With r2SCAN, we obtain for TiAgSn (F-43m) (remark: not the ground state) a DOS near EF (about ±0.2 eV) of 1.314 states/eV per atom, an avg. Fermi velocity vF of 1.228 10⁵ m/s, a spin polarisation near the Fermi level of 84.33 %, a largest single-site spin moment (m_max) of 0.840 Bohr magnetons, a directionally averaged bare plasma frequency of 2.023 eV and a direction-averaged ρλ of 25.64 10⁻¹⁶ Ω m².
Calculations on HgCd4SeTe4 (R3m) with r2SCAN yield a ρ of 6.060 g/cm^3, a ⟨dNN⟩ of 2.783 Å, a unit cell dimension a of 4.583 Å, a lattice parameter c of 56.02 Å and an avg. NN distance at the Hg site (4 neighbors) of 2.829 Å.
Calculations on Al2WO6 (P-31m, no. 162) (biaxially strained by -3.6% in the (0001) plane) with DD-r2SCANH yield a calculated energy gap of 4.81 eV.
Calculations on ZrTiTa2Nb4Ge4 (I4mm, no. 107) with r2SCAN yield a ρ of 9.246 g/cm^3, a ⟨dNN⟩ of 2.667 Å, a unit cell dimension a of 5.331 Å, a lattice parameter c of 14.70 Å, an avg. distance from Ti to its 5 NNs of 2.724 Å and an avg. distance from Zr to its 5 NNs of 2.736 Å.
With r2SCAN+D4, we obtain for AuBeAs (P6_3mc, no. 186) a ΔHf of -0.06 eV per atom.
Calculations on IrRu3 (P6_3/mmc, no. 194) with PBEsol yield a cell volume per atom of 13.5 Å³/atom.
With HSE06, we obtain for Au3Zn2Al (Cmmm, no. 65) (under 2.5 GPa pressure) a cell volume per atom of 15.6 Å³/atom.
With MACE-MPA-0 (machine-learned potential), we obtain for Ba2V2Se2OF2 (I4/mmm) (remark: not the ground state; without LO-TO splitting) a highest Γ-point phonon frequency of 370 cm^-1.
Calculations on CoZnSb (F-43m, no. 216) with HSE06 yield a bulk modulus of 120 GPa.
With r2SCAN, we obtain for NaMg2InS4 (I-42m, no. 121) a cell volume per atom of 24.6 Å³/atom.
With HSE06, we obtain for TiGeS2Se2 (C2/m, no. 12) (in the unit cell of SiGeS2Se2) a calculated energy gap of 0.00 eV.
Calculations on SrCuBiTe3 (P21/m) with PBEsol yield a ΔHf of -0.64 eV per atom.
Calculations on YBiCu2O4 (P-3m1, no. 164) (superlattice period 1 + 1) with PBEsol yield a ΔHf of -1.65 eV per atom.
Calculations on Au2In3 (P-3m1, no. 164) with LDA yield a DOS near EF (about ±0.2 eV) of 0.358 states/eV per atom.
With PBEsol, we obtain for hexagonal La2O3 (P-3m1) (+0.75% uniaxial strain along [1-100]) a static relative permittivity of 26.8. As measured, unstrained La2O3 (hexagonal, P-3m1) has a static permittivity of 30.
Calculations on TaVMo2 (C2/m, no. 12) with AM05 yield a cell volume per atom of 15.2 Å³/atom.
With HISS, we obtain for Pt a calculated energy gap of 0.00 eV. In experiments on it, the band gap is 0 eV (a metal, no gap).
Calculations on ZrIrGe (P-6m2, no. 187) with PBEsol yield a DOS near EF (about ±0.2 eV) of 0.652 states/eV per atom, an avg. Fermi velocity vF of 4.353 10⁵ m/s, a shear modulus (VRH average) of 90.88 GPa, a Hill-averaged Young's modulus of 236.2 GPa, a C11 of 375.6 GPa and a C12 of 189.4 GPa.
Calculations on ordered Ta0.5Nb0.5Pd (P4mm, no. 99) (in the unit cell of TaVPd2) with PBEsol (remark: without LO-TO splitting) yield a highest Γ-point phonon frequency of 244 cm^-1.
With RS-DDH, we obtain for SrIn2O4 (Pnma, no. 62) a calculated energy gap of 4.18 eV. As measured, SrIn2O4 (Pnma) has a band gap of 3.6 eV (tunnel structure).
With TM, we obtain for Pb5SnS5Te (P3m1, no. 156) a DOS near EF (about ±0.4 eV) of 0.083 states/eV per atom.
Calculations on TaPd6Zn (P4/mmm, no. 123) with sX-LDA yield a DOS near EF (about ±0.2 eV) of 0.147 states/eV per atom.
Calculations on AlGaV2O8 (C2/m, no. 12) with SevenNet-l3i5 (machine-learned potential) yield a cell volume per atom of 11.7 Å³/atom.
With rVV10, we obtain for VNbO5 (P4/nmm) (remark: doubtful) an effective mass of electrons of 1.59 m_0.